ωB97M-V//ωB97X-D3(BJ) run on gas-phase dissociation BMe(OH) → BMe + OH (remark: not checked against measurements) finished: 0 K bond dissociation energy = 5.07 eV
HSE06 on r2SCAN geometries run on amorphous InGaZnO4 of low density (5.24 g/cm³), Zn atom (neighbours O at 1.96, 1.98 and 1.98 Å; nearest metal Zn at 2.94 Å; 1.77 Å from the defect) at an O vacancy (charge +1; the missing O was bonded to 2 Ga and 1 Zn; nearest metals Zn at 1.8 Å, Ga at 1.8 Å, Ga at 2.8 Å, Ga at 3.7 Å and In at 3.9 Å) (remark: not checked against measurements; a learned potential made the glass; the isotropic part lacks core polarization; this form is never the stable one in HSE06) finished: ⁶⁷Zn isotropic hyperfine parameter A_iso = 92.0 MHz, ⁶⁷Zn hyperfine principal value (smallest in magnitude) = 86.0 MHz, ⁶⁷Zn hyperfine coupling A_yy (intermediate-magnitude principal value) = 89.0 MHz, principal ⁶⁷Zn hyperfine coupling constant of largest magnitude = 102 MHz
DD-PBE0 run on defect of charge +2 consisting of holes self-trapped as a peroxide in an amorphous oxide of indium, gallium and zinc in the atomic ratio 5:1:3, E_F at the conduction band minimum, pristine-film reference, on atoms within a few Å of an O site with states at the VBM (original first shell: 1 Zn at 2.00 Å, 2 In at 2.09 and 2.14 Å) (remark: a learned potential made the glass; not checked against measurements, and a related check on crystals missed; one site in one model) finished: formation energy in charge state +2 = 3.09 eV
RPBE//rev-vdW-DF2 run on an adlayer of Cp on Mo(110), 1.75 nm² cell (remark: not checked against measurements) finished: E_f per adsorbate at 0.6 nm⁻² (average, referenced to CH4(g) and H2(g)) = 5.27 eV, E_f per adsorbate at 1.1 nm⁻² (average, referenced to CH4(g) and H2(g)) = 5.31 eV, E_f per adsorbate at 1.7 nm⁻² (average, referenced to CH4(g) and H2(g)) = 5.35 eV, E_f per adsorbate at 2.3 nm⁻² (average, referenced to CH4(g) and H2(g)) = 5.44 eV, E_f per adsorbate at 2.9 nm⁻² (average, referenced to CH4(g) and H2(g)) = 5.62 eV, E_f per adsorbate at 3.4 nm⁻² (average, referenced to CH4(g) and H2(g)) = 5.95 eV
PBE0-D3(BJ)//ωB97X-D3(BJ) run on gas-phase dissociative ionization e⁻ + WCl5(NEtMe) → WCl4(NEtMe)⁺ + Cl + 2 e⁻ (remark: not checked against measurements) finished: 0 K thermochemical limit for the reaction = 9.87 eV
DD-RSH-CAM + a hydrogenic model with r2SCAN's band mass run on B1 PbS, interstitial tantalum (Ta_i) (remark: a lower state may be missing; spin-orbit coupling matters here, and is left out; less sure for a partly filled d or f shell; this method missed its lab check) finished: E(+4/+3) - E_VBM = 0.57 eV, E_CBM - E(+4/+3) = 0.02 eV, E(+3/+2) - E_VBM = 0.59 eV, E_CBM - E(+3/+2) = 0.00 eV, E(+2/+1) - E_VBM = 0.59 eV, E_CBM - E(+2/+1) = 0.00 eV
r2SCAN+rVV10 run on amorphous SiO2 slab bearing 4.1 OH per square nanometer of surface, loss peak (mostly the bend of OH bonded to Si) in the infrared difference spectrum (after less before, reacting groups only, field normal to the surface, 20 cm-1 line width) of the step O-H* + Si(nPr)(OMe)3 → O-Si(nPr)(OMe)2* + MeOH, cell area 1.5 nm² (remark: such values missed their lab check in r2SCAN+rVV10; one small patch, and a learned potential made the glass; the product may have lower forms) finished: harmonic vibrational frequency = 1126 cm⁻¹
RPBE//r2SCAN+rVV10 run on Ir(111) with 1.0 Cl per nm² on its terrace, etch step *Ir + *Cl → IrCl(g) (the Ir is an adatom, and takes Cl from the terrace), 1.02 nm² cell (remark: not checked against measurements; the open-shell product is less sure; the saddle may be that of another motion) finished: overall energy barrier, desorption included (largest energy rise from any state to any later state) = 3.96 eV
PBEsol ΔSCF on r2SCAN+rVV10 geometries run on bare Al(111) slab, N atom (bonded to 2 H, and to 2 Al of the surface) of intact adsorbed NH2, coverage 0.91 × 10¹⁴ cm⁻² (remark: its lab check passed, but had no case like this) finished: N 1s XPS peak position on a Fermi-referenced binding-energy scale calibrated with one measured line = 398.80 eV
r2SCAN run on ZnSe [#216], Co_Zn at the (111) CTB, rotational twin, defect charge q = 0 finished: local magnetic moment on Co in the site adjacent to the fault plane = 2.47 Bohr magnetons, μ(Co) far from the fault = 2.47 Bohr magnetons
transition-state theory on optB88-vdW//r2SCAN+rVV10 run on bare Cu(111), reaction [C2H3O2]* + Hf(MeCp)2Me(OMe) → Me* + [C2H3O2]Hf(MeCp)2(OMe)* (Hf(MeCp)2Me(OMe) = methoxo(methyl)bis(methylcyclopentadienyl)hafnium) at a full inhibitor layer of acetic acid (bound by AcOH → C2H3O2* + ½ H2; 6.7 per nm²), 1.48 nm² cell, gas at 10 Pa (remark: not checked against measurements; a higher saddle may lie on the way; a product has no bond to the surface, and might desorb; an unconfirmed saddle; with estimated vibrations) finished: log10 of the back-reaction rate constant in s⁻¹ at 250 °C = -14.7
r2SCAN+rVV10 run on layered hexagonal Al0.83Sc0.17N alloyed with Gd (2.08% of the cation sublattice), flat layers imposed, relaxed lattice parameters and positions (zero stress), one Al39Sc8GdN48 SQS, no configurational averaging finished: effective number of nearest neighbors of Al = 4.6, average bond length of Al = 1.965 Å, effective number of nearest neighbors of Gd = 4.9, average bond length of Gd = 2.205 Å, effective number of nearest neighbors of Sc = 4.8, average bond length of Sc = 2.092 Å
rev-vdW-DF2 run on BHF_ads on tungsten (110) finished: Bader charge on the adsorbate (net) = -0.64 e, change in work function due to adsorption of one adsorbate per 1.14 nm² = 0.16 eV, highest-frequency harmonic mode of the adsorbate = 1728 cm⁻¹
RPBE + transition-state theory with a kT/h prefactor run on C₃≡Si• defect near the nitrided SiO2/4H-SiC interface on the (0001) and (000-1) faces, 0.7 Å into the 4H-SiC from interface 1, the Si face, (0001), of 4H-SiC against nitrided SiO2, total charge 0, reaction: Si• + HF → Si-F + H (remark: one path at one site in one model; the products have a lower arrangement; not checked against measurements) finished: log10 k_r (s⁻¹, ZPE-corrected, T = 125 °C) = 2.4, log10 k_r (s⁻¹, ZPE-corrected, T = 400 °C) = 6.9
r2SCAN+rVV10 on rescaled r2SCAN geometries run on Ru [#194], B–vacancy complex, B–Ru coordination number 8, vacancy formation term included, B chemical potential of α-rhombohedral boron (remark: not checked against measurements) finished: E_sol (no ZPE) = 2.05 eV
r2SCAN+rVV10 run on unsupported (110) slab of rutile TiO2 (space group P42/mnm) containing 4 cation layers, 2×1 slab model with a 38 Å² cross section, 2 HCl added to each of its two faces (remark: not checked against measurements; sensitive to the arrangement of H; the k-mesh can miss a band edge) finished: ionisation energy (mean of both faces) = 7.58 eV, electron affinity χ (two-surface average) = 5.21 eV, theoretical bandgap (counting any surface states) = 2.37 eV
harmonic transition-state theory on RPBE//rev-vdW-DF2 run on splitting of surface-bound CHNH2 into surface-bound NH2 and CH on the Si-terminated (210) face of TiSi (b shortest, a longest) finished: log10 of the forward rate constant in s⁻¹ at 200 °C = 3.3, log10 of the forward rate constant in s⁻¹ at 300 °C = 5.1, log10 of the forward rate constant in s⁻¹ at 400 °C = 6.4, base-10 logarithm of the per-site reverse rate constant in s⁻¹ at 300 °C and unit coverages = 2.8
LAK on r2SCAN geometries run on SiGe (F-43m) at 6.25% Tl occupancy of the Si site (1.5×10²¹ Tl atoms per cm³), non-SOC calculation, ordered alloy host at its undoped r2SCAN lattice constants, periodic neutral impurity array (remark: not checked against measurements; the mass is rough, as the band is strongly mixed) finished: band velocity renormalization v/v_undoped at the Fermi surface (corrected for Brillouin-zone folding) = 0.96
transition-state theory on r2SCAN+rVV10 run on adsorbate-free TiN(100), reaction MoO2Cl* → MoO2* + Cl* (further dissociation; following MoO2Cl2 → MoO2Cl* + Cl*; the grafted Mo is bonded to one N and one Ti of the surface), 1.16 nm² surface cell (remark: not checked against measurements; other bonds change too) finished: lg(k/s⁻¹) at 100 °C = -3.5, lg(k/s⁻¹) at 200 °C = 0.0, lg(k/s⁻¹) at 300 °C = 2.3, lg(k/s⁻¹) at 400 °C = 3.9
PBEsol on HSE06 geometries run on monoclinic HfO2 [#14], fluorine-nitrogen pair (F_O–N_i), charge +1, spin 1/2, on the O site with 3 Hf at a mean 2.08 Å, about C1 symmetry, nucleus: Hf with 7 O at 2.07 to 2.29 Å and 1 N at 2.27 Å, 2.27 Å from the atom with the most spin (remark: this charge is never the stable one; the isotropic part lacks core polarization) finished: isotropic component of the ¹⁷⁷Hf hyperfine tensor = -10.4 MHz, ¹⁷⁷Hf dipolar HFC A_dip (A∥ = A_iso + 2A_dip) = -0.26 MHz
PBE0-D3(BJ)//ωB97X-D3(BJ) run on the gas-phase dissociative electron attachment e⁻ + ZrCl2(OH)2 → ZrCl2(OH)⁻ + OH (remark: not checked against measurements) finished: 0 K thermochemical limit for the reaction = 4.38 eV
transition-state theory on r2SCAN+rVV10 run on amorphous Al2O3 with 7.2 OH per nm², reaction BuNH2* → BuNH2 at a full inhibitor layer of butylamine (bound by BuNH2 + OH* → C4H10N* + H2O; 3.6 per nm²), 1.11 nm² cell (remark: this method missed its lab check on layers' densities and losses; no saddle was found; one patch of a glass that a learned potential made; other bonds change too; the loss may only thin the layer; the slab has a lower form) finished: log10 of the site-normalised net rate (s⁻¹) at 150 °C, parallel reactions not considered = 3.9, log10 of the site-normalised net rate (s⁻¹) at 250 °C, parallel reactions not considered = 6.2, log10 of the site-normalised net rate (s⁻¹) at 350 °C, parallel reactions not considered = 7.8, log10 of the site-normalised net rate (s⁻¹) at 450 °C, parallel reactions not considered = 9.0
r2SCAN+rVV10//rev-vdW-DF2 run on cyclo[CH(CH2CH3)CH2CH2CH2CH2]* on Si-terminated CoSi2(111) (remark: the same calculation in rev-vdW-DF2 missed its lab check on binding energies) finished: harmonic Gibbs free energy of adsorption at 10 Pa and 200 °C = 0.71 eV, harmonic Gibbs free energy of adsorption at 10 Pa and 300 °C = 0.96 eV, harmonic Gibbs free energy of adsorption at 10 Pa and 400 °C = 1.21 eV
a collision-limit estimate on r2SCAN-D4//PBE0-D3(BJ) run on gas-phase reaction BBr3(PMe3) → BBr3 + PMe3 (remark: not checked against measurements) finished: log10(k∞,max/s⁻¹) at 200 °C = 2.3, log10(k∞,max/s⁻¹) at 300 °C = 5.2, log10(k∞,max/s⁻¹) at 400 °C = 7.2
r2SCAN+rVV10 run on rutile TiO2 with 2 Ti replaced by Al and 1 oxygen vacancy in a supercell of 16 formula units, film orientation: (101), strain: 50% of that for lattice match to RuO2, configuration: lowest-energy found, space group: P1, axes: ideal rutile (remark: not checked against measurements; the rutile cell can't hold a distortion that may lower it; for one orientation of the dopants; the cell is polar, so this may be a frozen ferroelectric's response; undoped rutile TiO2 comes out much too soft; includes local shifts around the defects) finished: polarization P from ionic displacements and formal charges = 7.7 μC cm⁻²
ωB97M-V/SMD//B3LYP-D4 run on the aqueous cleavage of the Si-O bond of SiF3-OSiH3 (a cluster model of SiO2) by water (helped by HF), 3 further explicit waters, etchant at 1 mol/L, associative path (remark: this method missed its lab check) finished: reactant-complex free energy at 25 °C, referenced to the free reactants = 26.0 kJ mol⁻¹, G(TS1) − G(separated reactants) for Si–O formation at 25 °C = 37.4 kJ mol⁻¹, Gibbs free energy at 25 °C of adduct intermediate Int1 referenced to the infinitely separated reactants = 15.6 kJ mol⁻¹, Gibbs free energy change from the isolated reactants to the second transition state (involving 2 H transfers) at 25 °C = 26.3 kJ mol⁻¹, second-intermediate free energy referenced to the free reactants (adduct, 25 °C) = 16.6 kJ mol⁻¹, G_rel of the 3rd intermediate (adduct, T = 25 °C, zero at isolated reactants) = 35.8 kJ mol⁻¹
rev-vdW-DF2 run on (001)-oriented silicon (2×1 surface, bare apart from the active site), band of the Si-Si stretch of Si bonded to two Si (mixed with the motion of the slab's own bonds; one mode per cell) at the reacting site after the step SiH2* → Si* + H2(g) (bridging the two atoms of one dimer (Si and Si)), cell area 2.4 nm² (remark: the product may have lower forms) finished: harmonic vibrational frequency = 467 cm⁻¹
detailed balance with unit sticking on optB88-vdW//rev-vdW-DF2 run on Al(CH3)3 adsorbate on the Al/Co-terminated CoAl(110) facet (remark: the same calculation in rev-vdW-DF2 missed its lab check on binding energies; some starts fell apart, so it may be short-lived) finished: log₁₀ of the desorption rate coefficient in s⁻¹ at 200 °C = 6.4, log₁₀ of the desorption rate coefficient in s⁻¹ at 300 °C = 8.5, log₁₀ of the desorption rate coefficient in s⁻¹ at 400 °C = 9.9
rev-vdW-DF2 run on ZnCl2_ads on rhodium (111) (remark: some starts fell apart, so it may be short-lived) finished: zero-point energy change on adsorption (ΔZPE) = 0.01 eV, Bader charge on the adsorbate (net) = -0.13 e, change in work function due to adsorption of one adsorbate per 1.01 nm² = -0.04 eV, highest-frequency harmonic mode of the adsorbate = 303 cm⁻¹
PBE0-D3(BJ)//ωB97X-D3(BJ) run on SiCl2⁻ formation through loss of neutral NiPr2 in DEA to gaseous SiCl2(NiPr2) (remark: not checked against measurements) finished: 0 K thermochemical limit for the reaction = 0.95 eV
PBEsol (partly with r2SCAN force constants) + T-matrix and Boltzmann transport run on zinc-blende GeSi [F-43m], Ca on Si's site, ordered model, charge -2, Ca relaxed off the site, no free-carrier scattering, 1e20 defects/cm³ (remark: the same calculation in r2SCAN missed its lab check on dopants that give free carriers; from a small supercell, whose images affect the defect strongly; the real, disordered material conducts heat much less well; rough, as an atom is too loosely held to be harmonic) finished: lattice thermal conductivity at 300 K with a boundary scattering length of 20 nm = 6.00 W/m·K, lattice thermal conductivity at 300 K with a boundary scattering length of 100 nm = 10.3 W/m·K, lattice thermal conductivity at 300 K with a boundary scattering length of 1000 nm = 15.6 W/m·K
optB88-vdW//rev-vdW-DF2 run on reaction Ni(dmap)2* + H* → Ni(dmap)* + Hdmap* on Si-terminated NiSi2(111), Hdmap: 1-dimethylamino-2-propanol, dmap: 1-dimethylamino-2-propoxide (remark: the same calculation in rev-vdW-DF2 missed its lab check; the path may rise further; only an estimate, as no saddle converged) finished: reaction barrier referenced to the separately adsorbed reactants = 1.33 eV